GGA-PBE gives a (110) slab of cubic MgAg2Al (Fm-3m) (t_film = 4.6 Å) a specific surface energy of 0.73 J/m².